Computed values

Calculations on the band of the antisymmetric Mo-Cl stretch of Cl bonded to Mo (one mode per cell) at the reacting site after the step O-H* + (O)2MoCl3* → (O)3MoCl2* + HCl (earlier: MoCl5 binds at O-H and loses Cl as HCl, then the grafted group loses Cl as HCl to another O-H) on a-SiO2 surface at a coverage of 4.1 OH/nm² (1.5 nm² surface cell) with rev-vdW-DF2 (remark: one small patch, and a learned potential made the glass; the product may have lower forms) yield an average length of the stretching bonds of 2.274 angstrom. Calculations on the band of the Ru-C stretch of CH3 bonded to Ru (one mode per cell) at the reacting site after the step InMe3 → InMe2* + Me* on Ru(0001) with a (2×2) O adlayer at quarter-monolayer coverage in hcp hollows (1.0 nm² surface cell) with PBEsol (remark: another conformer than in r2SCAN+rVV10; the product may have lower forms) yield an average length of the stretching bonds of 2.139 angstrom. With r²SCAN+rVV10, we obtain for the band of the Hf-O stretch of OH bonded to Hf (mixed with the torsion of OH bonded to Hf; one mode per cell) at the reacting site before the step O-H* + AlEt3 → O-AlEt2* + C2H6 on hydroxylated monoclinic HfO2(-111), with 2.3 terminal OH and 2.3 bridging OH per nm² (1.3 nm² cell) an average length of the stretching bonds of 2.037 angstrom, a Cartesian interatomic force constant along the bond of 12.6 eV/Å² and a contribution of the assigned motion to the band of 69 %.